When As1 F6 Mo1 [R-3, #148] is calculated with HSE06, the maximum atom-resolved spin moment is 2.625 Bohr magnetons and the median optical excitation energy is 10.08 eV. We ran r2SCAN on Zr2WGe2 [P4/mbm] and found that its cell volume per atom is 17.8 Å^3/atom. When ordered MgGe0.5Si0.5P2 [I-4, #82] is calculated with SCAN (remark: doubtful: it includes the strain energy of another functional's geometry), the enthalpy of formation is -0.46 eV atom⁻¹. When AlBN2 [R3m] is calculated with SCAN, the calculated band gap is 3.75 eV. We ran PBEsol on Au1 Ca1 Cd3 [I4mm, #107] and found that its lowest zone-center optical phonon frequency (negative if imaginary) is 62.89 cm⁻¹. When TaNbRu2Cu4 [Pmm2] (+2% uniaxial strain along [001]) is calculated with MVS, the density of states within about 0.2 eV of the Fermi energy is 0.666 states/eV per atom. We ran PBEsol on Ge4RuP4 [P1] (-1.5% uniaxial strain along [100]) and found that its reciprocal of the direction-averaged inverse hole effective mass is 1.180 m_e, its energy difference ΔE with respect to the unstrained lattice is 1.822 meV/atom and its σ_uniaxial (tensile > 0) is -2.088 GPa. We ran PBEsol on Al2 Hf2 O7 [C2/m, #12] and found that its cell volume per atom is 12.1 Å^3/atom. When Cu1 Zr1 [Cm, #8] (uniaxially strained by -4.5% along [001]) is calculated with r2SCAN, the cell parameter a is 6.659 Å, the b-axis length is 8.361 Å, the cell length c is 5.037 Å, the theoretical density is 7.457 g cm⁻³, the mean nearest-neighbour distance is 2.620 Å and the min. Zr–1NN distance is 2.590 Å. When unstrained Cu1 Zr1 (amorphous) is measured, the density is 7.3 g/cm³ (melt-spun metallic glass ribbon). We ran MACE-MPA-0+D3(BJ) (machine-learned potential) on Bi2 O6 Sr1 [P-31m, #162] (uniaxially strained by +3% along [11-20]) and found that its energy difference ΔE with respect to the unstrained lattice is 4.847 meV/atom and its σ_uniaxial (tensile > 0) is 3.168 GPa. We ran r2SCAN on Cu1 Ni2 Zr2 [C2/c, #15] and found that its cell volume per atom is 15.4 Å^3/atom. We ran MACE-MPA-0 (machine-learned potential) on Cr1 N4 Ta4 W3 [I4mm, #107] (+1.5% biaxial strain parallel to (001)) and found that its energy difference ΔE with respect to the unstrained lattice is 8.312 meV/atom and its mean in-plane normal stress in the tension-positive convention is 7.227 GPa.